Formula	Space group	System	Theory	Result
Ag1 Se4 Sn2 Y1	P2/m	neutral Se_Ag center, 32-atom cell	r2SCAN	mean radial displacement of the defect's first coordination shell (positive outward) 0.276 angstrom; largest displacement magnitude among host-lattice atoms 0.817 angstrom
(110) fluorite-type PtSn2 surface	Fm-3m	6.8 Å film	r2SCAN	workfunction 4.53 eV
LiMoOsAl	F-43m	Cd substituting for Al, 1 in 8	r2SCAN	lattice parameter along the a axis 6.062 angstrom; mean dopant-site bond length (CN = 8) 2.665 angstrom; ΔV/V (per-atom volumes) 1.146 %
Pd2Rh2Ni	Cm	-	SevenNet-l3i5 (machine-learned potential)	atomic volume 14.2 Å³ per atom
(10-10) As1 Cr1 Ti1 surface	P-62m	5.7 Å film	PBEsol+DMFT	calculated Eg 0.00 eV
(100) Au2 Ca2 Cu1 surface	Immm	8.4 Å film	PBEsol	E_surf 0.99 J/m2
Nb2 Ni1	I4/mcm	Zr_Nb center, 1 in 16	PBEsol	DOS within ~0.4 eV of EF 1.058 states/eV per atom
Bi8 Pd3 Pt1	R-3	neutral Bi_Pd center, 24-atom cell	r2SCAN	DOS within ~0.4 eV of EF 0.453 states/eV per atom